| formula | symmetry | system | theory | remark | result | experiment |
|---|---|---|---|---|---|---|
| CsHgSbTe3 | Cc | temperature: 300 | Boltzmann equation in r²SCAN | - | κ_l,avg at room temperature (r²SCAN) 0.35 W/(m K); lattice contribution to the thermal conductivity along the least conducting axis at room temperature, calculated by solving the BTE with the r²SCAN functional 0.21 W/(m K); ratio of κ_L in the most conductive direction to that in the least conductive at room temperature (Boltzmann transport, r²SCAN) 2.02; mean ratio of phonon line width to phonon frequency at room temperature (DFT-BTE, r2SCAN) 6.70 %; relative coherence contribution to the lattice thermal conductivity at room temperature (BTE, r2SCAN) 28.00 % | - |
| Cu2NiV2O8 | P21/c | temperature: 300 | Boltzmann equation in r²SCAN | without scattering by spins | κ_l,avg at room temperature (r²SCAN) 6.08 W/(m K); lattice contribution to the thermal conductivity along the least conducting axis at room temperature, calculated by solving the BTE with the r²SCAN functional 3.64 W/(m K); ratio of κ_L in the most conductive direction to that in the least conductive at room temperature (Boltzmann transport, r²SCAN) 2.01 | - |
| La3GaO6 | Cmc2_1 | temperature: 300 | Boltzmann equation in r²SCAN | - | κ_l,avg at room temperature (r²SCAN) 3.19 W/(m K); lattice contribution to the thermal conductivity along the least conducting axis at room temperature, calculated by solving the BTE with the r²SCAN functional 2.57 W/(m K); ratio of κ_L in the most conductive direction to that in the least conductive at room temperature (Boltzmann transport, r²SCAN) 1.55; mean ratio of phonon line width to phonon frequency at room temperature (DFT-BTE, r2SCAN) 2.57 %; relative coherence contribution to the lattice thermal conductivity at room temperature (BTE, r2SCAN) 11.50 % | - |
| chalcopyrite BeGeP2 | - | temperature: 300 | Boltzmann equation in r²SCAN | - | κ_l,avg at room temperature (r²SCAN) 67.7 W/(m K); lattice contribution to the thermal conductivity along the least conducting axis at room temperature, calculated by solving the BTE with the r²SCAN functional 66.60 W/(m K); ratio of κ_L in the most conductive direction to that in the least conductive at room temperature (Boltzmann transport, r²SCAN) 1.05; mean ratio of phonon line width to phonon frequency at room temperature (DFT-BTE, r2SCAN) 0.21 %; relative coherence contribution to the lattice thermal conductivity at room temperature (BTE, r2SCAN) 0.37 % | - |
| Y9HgTaMo5O32 | P2 | temperature: 300 | Boltzmann equation in r²SCAN | - | κ_l,avg at room temperature (r²SCAN) 1.51 W/(m K); lattice contribution to the thermal conductivity along the least conducting axis at room temperature, calculated by solving the BTE with the r²SCAN functional 1.24 W/(m K); ratio of κ_L in the most conductive direction to that in the least conductive at room temperature (Boltzmann transport, r²SCAN) 1.48; average frequency-normalised phonon broadening at room temperature at the r2SCAN level 3.4 %; relative coherence contribution to the lattice thermal conductivity at room temperature (BTE, r2SCAN) 48.11 % | - |
| Be2SeS | P-4m2 | temperature: 300 | Boltzmann equation in r²SCAN | - | κ_l,avg at room temperature (r²SCAN) 77.9 W/(m K); lattice contribution to the thermal conductivity along the least conducting axis at room temperature, calculated by solving the BTE with the r²SCAN functional 62.06 W/(m K); ratio of κ_L in the most conductive direction to that in the least conductive at room temperature (Boltzmann transport, r²SCAN) 1.38; mean ratio of phonon line width to phonon frequency at room temperature (DFT-BTE, r2SCAN) 0.28 %; relative coherence contribution to the lattice thermal conductivity at room temperature (BTE, r2SCAN) 0.08 % | - |
| strontium tungstate | P2_1/c | temperature: 300 | Boltzmann equation in r²SCAN | - | κ_l,avg at room temperature (r²SCAN) 0.86 W/(m K); lattice contribution to the thermal conductivity along the least conducting axis at room temperature, calculated by solving the BTE with the r²SCAN functional 0.80 W/(m K); ratio of κ_L in the most conductive direction to that in the least conductive at room temperature (Boltzmann transport, r²SCAN) 1.17; mean ratio of phonon line width to phonon frequency at room temperature (DFT-BTE, r2SCAN) 7.89 %; relative coherence contribution to the lattice thermal conductivity at room temperature (BTE, r2SCAN) 47.91 % | SrWO4 (I41/a): thermal conductivity = 3 W/(m K) (single crystal, 298 K) |
| chalcopyrite CuBSe2 | - | temperature: 300 | Boltzmann equation in r²SCAN | - | κ_l,avg at room temperature (r²SCAN) 7.3 W/(m K); lattice contribution to the thermal conductivity along the least conducting axis at room temperature, calculated by solving the BTE with the r²SCAN functional 6.95 W/(m K); ratio of κ_L in the most conductive direction to that in the least conductive at room temperature (Boltzmann transport, r²SCAN) 1.15; mean ratio of phonon line width to phonon frequency at room temperature (DFT-BTE, r2SCAN) 1.38 %; relative coherence contribution to the lattice thermal conductivity at room temperature (BTE, r2SCAN) 2.64 % | - |
| aluminum antimonate | Cmmm | temperature: 300 | Boltzmann equation in r²SCAN | - | κ_l,avg at room temperature (r²SCAN) 43.9 W/(m K); lattice contribution to the thermal conductivity along the least conducting axis at room temperature, calculated by solving the BTE with the r²SCAN functional 27.71 W/(m K); ratio of κ_L in the most conductive direction to that in the least conductive at room temperature (Boltzmann transport, r²SCAN) 2.11; mean ratio of phonon line width to phonon frequency at room temperature (DFT-BTE, r2SCAN) 0.76 %; relative coherence contribution to the lattice thermal conductivity at room temperature (BTE, r2SCAN) 0.62 % | - |
| PbTiTeO6 | Pna21 | temperature: 300 | Boltzmann equation in r²SCAN | - | κ_l,avg at room temperature (r²SCAN) 2.59 W/(m K); lattice contribution to the thermal conductivity along the least conducting axis at room temperature, calculated by solving the BTE with the r²SCAN functional 1.97 W/(m K); ratio of κ_L in the most conductive direction to that in the least conductive at room temperature (Boltzmann transport, r²SCAN) 1.89; average frequency-normalised phonon broadening at room temperature at the r2SCAN level 2.5 %; relative coherence contribution to the lattice thermal conductivity at room temperature (BTE, r2SCAN) 23.01 % | - |
| MgSi2C2 | R-3m | temperature: 300 | Boltzmann equation in r²SCAN | - | κ_l,avg at room temperature (r²SCAN) 53.19 W/(m K); lattice contribution to the thermal conductivity along the least conducting axis at room temperature, calculated by solving the BTE with the r²SCAN functional 35.67 W/(m K); ratio of κ_L in the most conductive direction to that in the least conductive at room temperature (Boltzmann transport, r²SCAN) 1.74; average frequency-normalised phonon broadening at room temperature at the r2SCAN level 0.5 %; relative coherence contribution to the lattice thermal conductivity at room temperature (BTE, r2SCAN) 0.00 % | - |
| GaGeCN | R3m | temperature: 300 | Boltzmann equation in r²SCAN | - | κ_l,avg at room temperature (r²SCAN) 155.7 W/(m K); lattice contribution to the thermal conductivity along the least conducting axis at room temperature, calculated by solving the BTE with the r²SCAN functional 150.52 W/(m K); ratio of κ_L in the most conductive direction to that in the least conductive at room temperature (Boltzmann transport, r²SCAN) 1.05; mean ratio of phonon line width to phonon frequency at room temperature (DFT-BTE, r2SCAN) 0.20 %; relative coherence contribution to the lattice thermal conductivity at room temperature (BTE, r2SCAN) 0.00 % | - |
| magnesium oxide | - | temperature: 300 | Boltzmann equation in r²SCAN | - | κ_l,avg at room temperature (r²SCAN) 58.2 W/(m K); lattice contribution to the thermal conductivity along the least conducting axis at room temperature, calculated by solving the BTE with the r²SCAN functional 58.16 W/(m K); ratio of κ_L in the most conductive direction to that in the least conductive at room temperature (Boltzmann transport, r²SCAN) 1.00; mean ratio of phonon line width to phonon frequency at room temperature (DFT-BTE, r2SCAN) 0.72 %; relative coherence contribution to the lattice thermal conductivity at room temperature (BTE, r2SCAN) 0.40 % | thermal conductivity = 42 W/(m K) (ceramic, 293 K, commercial material) |
| YMgO2F | R3m | temperature: 300 | Boltzmann equation in r²SCAN | - | κ_l,avg at room temperature (r²SCAN) 15.2 W/(m K); lattice contribution to the thermal conductivity along the least conducting axis at room temperature, calculated by solving the BTE with the r²SCAN functional 13.64 W/(m K); ratio of κ_L in the most conductive direction to that in the least conductive at room temperature (Boltzmann transport, r²SCAN) 1.17; mean ratio of phonon line width to phonon frequency at room temperature (DFT-BTE, r2SCAN) 1.70 %; relative coherence contribution to the lattice thermal conductivity at room temperature (BTE, r2SCAN) 2.00 % | - |
| CaSiTeO6 | P312 | temperature: 300 | Boltzmann equation in r²SCAN | - | κ_l,avg at room temperature (r²SCAN) 13.5 W/(m K); lattice contribution to the thermal conductivity along the least conducting axis at room temperature, calculated by solving the BTE with the r²SCAN functional 6.06 W/(m K); ratio of κ_L in the most conductive direction to that in the least conductive at room temperature (Boltzmann transport, r²SCAN) 2.84; mean ratio of phonon line width to phonon frequency at room temperature (DFT-BTE, r2SCAN) 0.86 %; relative coherence contribution to the lattice thermal conductivity at room temperature (BTE, r2SCAN) 1.24 % | - |
| GaAl2As3 | Imm2 | temperature: 300 | Boltzmann equation in r²SCAN | - | κ_l,avg at room temperature (r²SCAN) 45.1 W/(m K); lattice contribution to the thermal conductivity along the least conducting axis at room temperature, calculated by solving the BTE with the r²SCAN functional 42.87 W/(m K); ratio of κ_L in the most conductive direction to that in the least conductive at room temperature (Boltzmann transport, r²SCAN) 1.14; mean ratio of phonon line width to phonon frequency at room temperature (DFT-BTE, r2SCAN) 0.33 %; relative coherence contribution to the lattice thermal conductivity at room temperature (BTE, r2SCAN) 0.26 % | - |
| RbB2AsO6 | Pna21 | temperature: 300 | Boltzmann equation in r²SCAN | - | κ_l,avg at room temperature (r²SCAN) 1.1 W/(m K); lattice contribution to the thermal conductivity along the least conducting axis at room temperature, calculated by solving the BTE with the r²SCAN functional 0.32 W/(m K); ratio of κ_L in the most conductive direction to that in the least conductive at room temperature (Boltzmann transport, r²SCAN) 5.96; mean ratio of phonon line width to phonon frequency at room temperature (DFT-BTE, r2SCAN) 4.93 %; relative coherence contribution to the lattice thermal conductivity at room temperature (BTE, r2SCAN) 28.51 % | - |
| La2O2Te | P-3m1 | temperature: 300 | Boltzmann equation in r²SCAN | - | κ_l,avg at room temperature (r²SCAN) 8 W/(m K); lattice contribution to the thermal conductivity along the least conducting axis at room temperature, calculated by solving the BTE with the r²SCAN functional 7.44 W/(m K); ratio of κ_L in the most conductive direction to that in the least conductive at room temperature (Boltzmann transport, r²SCAN) 1.21; mean ratio of phonon line width to phonon frequency at room temperature (DFT-BTE, r2SCAN) 2.20 %; relative coherence contribution to the lattice thermal conductivity at room temperature (BTE, r2SCAN) 2.00 % | - |
| ZnBe4Te4Se | R3m | temperature: 300 | Boltzmann equation in r²SCAN | - | κ_l,avg at room temperature (r²SCAN) 28.1 W/(m K); lattice contribution to the thermal conductivity along the least conducting axis at room temperature, calculated by solving the BTE with the r²SCAN functional 16.97 W/(m K); ratio of κ_L in the most conductive direction to that in the least conductive at room temperature (Boltzmann transport, r²SCAN) 1.99; mean ratio of phonon line width to phonon frequency at room temperature (DFT-BTE, r2SCAN) 0.40 % | - |
| CsAl3GeSb2 | P4_2/mmc | temperature: 300 | Boltzmann equation in r²SCAN | - | κ_l,avg at room temperature (r²SCAN) 1.65 W/(m K); lattice contribution to the thermal conductivity along the least conducting axis at room temperature, calculated by solving the BTE with the r²SCAN functional 1.55 W/(m K); ratio of κ_L in the most conductive direction to that in the least conductive at room temperature (Boltzmann transport, r²SCAN) 1.18; mean ratio of phonon line width to phonon frequency at room temperature (DFT-BTE, r2SCAN) 1.81 %; relative coherence contribution to the lattice thermal conductivity at room temperature (BTE, r2SCAN) 6.81 % | - |
| MgNb6O16 | P1 | temperature: 300 | Boltzmann equation in r²SCAN | - | κ_l,avg at room temperature (r²SCAN) 4.29 W/(m K); lattice contribution to the thermal conductivity along the least conducting axis at room temperature, calculated by solving the BTE with the r²SCAN functional 3.01 W/(m K); ratio of κ_L in the most conductive direction to that in the least conductive at room temperature (Boltzmann transport, r²SCAN) 1.80; average frequency-normalised phonon broadening at room temperature at the r2SCAN level 2.4 %; relative coherence contribution to the lattice thermal conductivity at room temperature (BTE, r2SCAN) 19.81 % | - |
| Li2NiSi2 | I4_1/amd | temperature: 300 | Boltzmann equation in r²SCAN | without scattering by electrons; metallic, and in good metals electrons carry most of the heat; the lattice part leaves out scattering by electrons, so may be too high | κ_l,avg at room temperature (r²SCAN) 4.3 W/(m K); lattice contribution to the thermal conductivity along the least conducting axis at room temperature, calculated by solving the BTE with the r²SCAN functional 4.04 W/(m K); ratio of κ_L in the most conductive direction to that in the least conductive at room temperature (Boltzmann transport, r²SCAN) 1.19 | - |
| Mg2SeS | P-4m2 | temperature: 300 | Boltzmann equation in r²SCAN | - | κ_l,avg at room temperature (r²SCAN) 20.9 W/(m K); lattice contribution to the thermal conductivity along the least conducting axis at room temperature, calculated by solving the BTE with the r²SCAN functional 17.77 W/(m K); ratio of κ_L in the most conductive direction to that in the least conductive at room temperature (Boltzmann transport, r²SCAN) 1.26; mean ratio of phonon line width to phonon frequency at room temperature (DFT-BTE, r2SCAN) 0.70 %; relative coherence contribution to the lattice thermal conductivity at room temperature (BTE, r2SCAN) 0.39 % | - |
| CaTiPd2Bi2 | I-42d | temperature: 300 | Boltzmann equation in r²SCAN | - | κ_l,avg at room temperature (r²SCAN) 3.4 W/(m K); lattice contribution to the thermal conductivity along the least conducting axis at room temperature, calculated by solving the BTE with the r²SCAN functional 3.19 W/(m K); ratio of κ_L in the most conductive direction to that in the least conductive at room temperature (Boltzmann transport, r²SCAN) 1.10; mean ratio of phonon line width to phonon frequency at room temperature (DFT-BTE, r2SCAN) 1.00 %; relative coherence contribution to the lattice thermal conductivity at room temperature (BTE, r2SCAN) 3.00 % | - |
| AlGeP | P3m1 | temperature: 300 | Boltzmann equation in r²SCAN | - | κ_l,avg at room temperature (r²SCAN) 46.0 W/(m K); lattice contribution to the thermal conductivity along the least conducting axis at room temperature, calculated by solving the BTE with the r²SCAN functional 29.94 W/(m K); ratio of κ_L in the most conductive direction to that in the least conductive at room temperature (Boltzmann transport, r²SCAN) 1.81; mean ratio of phonon line width to phonon frequency at room temperature (DFT-BTE, r2SCAN) 0.35 %; relative coherence contribution to the lattice thermal conductivity at room temperature (BTE, r2SCAN) 0.35 % | - |
| beta-lead tellurite | - | temperature: 300 | Boltzmann equation in r²SCAN | - | κ_l,avg at room temperature (r²SCAN) 0.74 W/(m K); lattice contribution to the thermal conductivity along the least conducting axis at room temperature, calculated by solving the BTE with the r²SCAN functional 0.69 W/(m K); ratio of κ_L in the most conductive direction to that in the least conductive at room temperature (Boltzmann transport, r²SCAN) 1.09; mean ratio of phonon line width to phonon frequency at room temperature (DFT-BTE, r2SCAN) 7.83 %; relative coherence contribution to the lattice thermal conductivity at room temperature (BTE, r2SCAN) 45.30 % | - |
| ZnGa2SnN4 | I-42m | temperature: 300 | Boltzmann equation in r²SCAN | - | κ_l,avg at room temperature (r²SCAN) 75.9 W/(m K); lattice contribution to the thermal conductivity along the least conducting axis at room temperature, calculated by solving the BTE with the r²SCAN functional 74.49 W/(m K); ratio of κ_L in the most conductive direction to that in the least conductive at room temperature (Boltzmann transport, r²SCAN) 1.03; mean ratio of phonon line width to phonon frequency at room temperature (DFT-BTE, r2SCAN) 0.29 %; relative coherence contribution to the lattice thermal conductivity at room temperature (BTE, r2SCAN) 0.15 % | - |
| half-Heusler TiNiGe | - | temperature: 300 | Boltzmann equation in r²SCAN | - | κ_l,avg at room temperature (r²SCAN) 26.1 W/(m K); lattice contribution to the thermal conductivity along the least conducting axis at room temperature, calculated by solving the BTE with the r²SCAN functional 26.09 W/(m K); ratio of κ_L in the most conductive direction to that in the least conductive at room temperature (Boltzmann transport, r²SCAN) 1.00; mean ratio of phonon line width to phonon frequency at room temperature (DFT-BTE, r2SCAN) 0.30 %; relative coherence contribution to the lattice thermal conductivity at room temperature (BTE, r2SCAN) 0.30 % | - |
| NiPt4S5 | P4_2/mmc | temperature: 300 | Boltzmann equation in r²SCAN | - | κ_l,avg at room temperature (r²SCAN) 35.7 W/(m K); lattice contribution to the thermal conductivity along the least conducting axis at room temperature, calculated by solving the BTE with the r²SCAN functional 13.74 W/(m K); ratio of κ_L in the most conductive direction to that in the least conductive at room temperature (Boltzmann transport, r²SCAN) 3.40; mean ratio of phonon line width to phonon frequency at room temperature (DFT-BTE, r2SCAN) 0.30 %; relative coherence contribution to the lattice thermal conductivity at room temperature (BTE, r2SCAN) 1.00 % | - |
| actinium oxyfluoride | F-43m | temperature: 300 | Boltzmann equation in r²SCAN | - | κ_l,avg at room temperature (r²SCAN) 12.2 W/(m K); lattice contribution to the thermal conductivity along the least conducting axis at room temperature, calculated by solving the BTE with the r²SCAN functional 12.19 W/(m K); ratio of κ_L in the most conductive direction to that in the least conductive at room temperature (Boltzmann transport, r²SCAN) 1.00; mean ratio of phonon line width to phonon frequency at room temperature (DFT-BTE, r2SCAN) 1.87 %; relative coherence contribution to the lattice thermal conductivity at room temperature (BTE, r2SCAN) 1.20 % | - |
| ZnBe2O3 | I-4m2 | temperature: 300 | Boltzmann equation in r²SCAN | - | κ_l,avg at room temperature (r²SCAN) 46.6 W/(m K); lattice contribution to the thermal conductivity along the least conducting axis at room temperature, calculated by solving the BTE with the r²SCAN functional 27.35 W/(m K); ratio of κ_L in the most conductive direction to that in the least conductive at room temperature (Boltzmann transport, r²SCAN) 2.05; mean ratio of phonon line width to phonon frequency at room temperature (DFT-BTE, r2SCAN) 0.62 %; relative coherence contribution to the lattice thermal conductivity at room temperature (BTE, r2SCAN) 0.41 % | - |
| ZrSnO4 | Cmmm | temperature: 300 | Boltzmann equation in r²SCAN | - | κ_l,avg at room temperature (r²SCAN) 29.4 W/(m K); lattice contribution to the thermal conductivity along the least conducting axis at room temperature, calculated by solving the BTE with the r²SCAN functional 23.68 W/(m K); ratio of κ_L in the most conductive direction to that in the least conductive at room temperature (Boltzmann transport, r²SCAN) 1.66; mean ratio of phonon line width to phonon frequency at room temperature (DFT-BTE, r2SCAN) 1.28 %; relative coherence contribution to the lattice thermal conductivity at room temperature (BTE, r2SCAN) 1.14 % | - |